First-principles data

Sr2IrO4 [I4/mmm] by PBE => density of states within about 0.2 eV of the Fermi energy 0.519 states/eV per atom
AgAl3 [C2/m] by LDA (remark: doubtful: the k-mesh, or the interpolation on it, may be too coarse) => density of states within about 0.2 eV of the Fermi energy 0.320 states/eV per atom
Ta3SiC4 [P-43m], +3% uniaxial strain along [001] by r²SCAN => density of states within about 0.2 eV of the Fermi energy 0.506 states/eV per atom, elastic strain energy 6.679 meV atom⁻¹, uniaxial tensile stress (negative in compression) 5.668 GPa
Sr2TiMoO6 [I4/m] by PBE => density of states within about 0.2 eV of the Fermi energy 0.338 states/eV per atom, spin polarization ratio near the Fermi energy 10.77 %
ZrScInC [P-6m2], -3% biaxial strain in the (10-10) plane, other dimensions held by PBE => density of states within about 0.2 eV of the Fermi energy 0.584 states/eV per atom
AuInClBr [Amm2] by rev-vdW-DF2 (remark: doubtful) => density of states within about 0.2 eV of the Fermi energy 0.042 states/eV per atom
Sn3TeSe5 [P3m1] by optB88-vdW => density of states within about 0.2 eV of the Fermi energy 0.195 states/eV per atom
Pd [Fm-3m] by PW91 => density of states within about 0.2 eV of the Fermi energy 2.095 states/eV per atom, average Fermi velocity 2.970 10⁵ m/s
Bi4As [I4/mmm] by r2SCAN+D3(BJ) (remark: doubtful) => density of states within about 0.2 eV of the Fermi energy 0.611 states/eV per atom
BaCaNb2O6 [P4/mmm], -3% biaxial strain in the (001) plane by r2SCAN+rVV10 (remark: doubtful) => density of states within about 0.2 eV of the Fermi energy 0.237 states/eV per atom
SrPd [Cmcm] by PBE => density of states within about 0.2 eV of the Fermi energy 0.293 states/eV per atom, free-carrier plasma energy averaged over all directions 2.166 eV, direction-averaged ρλ 48.51 10⁻¹⁶ Ω m²
HfZrC2 [R-3m], at 2.5 GPa by PBE => density of states within about 0.2 eV of the Fermi energy 0.147 states/eV per atom
PdCoSi4 [P4/mmm], +1.5% biaxial strain in the (001) plane by PBEsol => density of states within about 0.2 eV of the Fermi energy 0.209 states/eV per atom, elastic strain energy 2.403 meV atom⁻¹, mean in-plane stress σ∥ (positive = tensile) 1.812 GPa
RuCuAl4 [P4/mmm], +6.75% shear strain between [100] and [001] by LDA => density of states within about 0.2 eV of the Fermi energy 0.346 states/eV per atom
PtPbCSn [P3m1] by PBE => density of states within about 0.2 eV of the Fermi energy 0.458 states/eV per atom
InGaPSb [R3m], -0.8% uniaxial strain along [0001] by WC => density of states within about 0.2 eV of the Fermi energy 0.151 states/eV per atom, average Fermi velocity 3.674 10⁵ m/s